Computed values

the gas-phase reaction BMe2(NSi2H6) → BMe2 + NSi2H6 (NSi2H6: disilylamido) was studied in PBE0-D3(BJ), where its B-N distance to the leaving ligand in the reactant equals 1.434 Å, its total Wiberg-Mayer bond order to the leaving ligand equals 1.25, its relaxed force constant of the bond that breaks equals 512 N/m, its Bader charge on the leaving ligand in the reactant equals -0.74 e and its electronic dissociation energy to unrelaxed fragments equals 583 kJ/mol.
the gas-phase reaction B(NH2)3 → B(NH2)2 + NH2 was studied in PBE0-D3(BJ), where its B-N distance to the leaving ligand in the reactant equals 1.426 Å, its total Wiberg-Mayer bond order to the leaving ligand equals 1.15, its relaxed force constant of the bond that breaks equals 520 N/m, its Bader charge on the leaving ligand in the reactant equals -0.76 e and its electronic dissociation energy to unrelaxed fragments equals 537 kJ/mol.
the gas-phase reaction BCl2(hmds) → BCl2 + hmds (hmds: bis(trimethylsilyl)amido) was studied in PBE0-D3(BJ), where its B-N distance to the leaving ligand in the reactant equals 1.397 Å, its total Wiberg-Mayer bond order to the leaving ligand equals 1.29, its relaxed force constant of the bond that breaks equals 594 N/m, its Bader charge on the leaving ligand in the reactant equals -0.70 e and its electronic dissociation energy to unrelaxed fragments equals 581 kJ/mol.
the gas-phase reaction B(NMe2)(OiPr)2 → B(OiPr)2 + NMe2 was studied in PBE0-D3(BJ), where its B-N distance to the leaving ligand in the reactant equals 1.410 Å, its total Wiberg-Mayer bond order to the leaving ligand equals 1.19, its relaxed force constant of the bond that breaks equals 602 N/m, its Bader charge on the leaving ligand in the reactant equals -0.72 e and its electronic dissociation energy to unrelaxed fragments equals 512 kJ/mol.